Computed values

At the DFT (PBE) level, rock-salt lithium chloride shows a conduction-band effective mass of 0.46 m_0.
At the r2SCAN meta-GGA level, PbTiO$_3$ (lead(II) titanate) (space group #99) (at 12 GPa) (remark: doubtful) shows a conduction-band effective mass of 0.71 m_0.
At the DFT-LDA level, fluorite cadmium difluoride (+2.4% biaxial strain in the (001) plane, other dimensions held) shows a conduction-band effective mass of 0.36 m_0. In experiments on unstrained CdF2 (Fm-3m), the electron mass is 0.4 m_e.
According to PW91, InAlN$_2$ (space group #166) (+3.38% shear strain between [1-100] and [0001]) has a conduction-band effective mass of 0.32 m_0.
At the GLLB-SC level, BAlP$_2$ (space group #115) shows a conduction-band effective mass of 0.36 m_0.
At the DFT (PBE) level, rock-salt CaO (space group Fm-3m) (-1.6% uniaxial strain along [111]) shows a conduction-band effective mass of 0.58 m_0. Experimentally, unstrained CaO (phase not stated) has an electron mass of 0.5 m_e (700 K, Hall mobility).
At the DFT (PBEsol) level, ZnO (zinc monoxide) (-2.25% biaxial strain in the (0001) plane) shows a conduction-band effective mass of 0.13 m_0. Measurements on unstrained ZnO (wurtzite, P63mc) find an electron mass of 0.24 m_e.
According to r2SCAN meta-GGA, HfSiC$_2$ (space group #160) (-1% uniaxial strain along [0001]) (remark: doubtful) has a conduction-band effective mass of 0.48 m_0.
At the rev-vdW-DF2 level, B1 calcium monotelluride (at 1 GPa) shows a conduction-band effective mass of 0.34 m_0.
At the DFT (PBEsol) level, Li$_2$O (dilithium oxide) (space group #225) (at 2.5 GPa) shows a conduction-band effective mass of 0.50 m_0.
According to SCAN, Cs2AgBiCl6 double perovskite (space group Fm-3m) has a conduction-band effective mass of 0.38 m_0.
At the DFT (PBE) level, ScInN$_2$ (space group #156) shows a conduction-band effective mass of 0.20 m_0.
According to PW91, CaAl$_2$S$_4$ (calcium thioaluminate) (space group #82) (remark: doubtful) has a conduction-band effective mass of 0.75 m_0.
According to WC, NaTlO2 (space group R-3m) has a conduction-band effective mass of 0.23 m_0.
According to WC, rock-salt barium monoselenide (space group #225) (at 6 GPa) has a conduction-band effective mass of 0.36 m_0.
According to revPBE, InP (indium monophosphide) (-2.25% uniaxial strain along [001], other dimensions held) has a conduction-band effective mass of 0.04 m_0. In experiments on unstrained InP (F-43m), the electron mass is 0.08 m_e (300 K).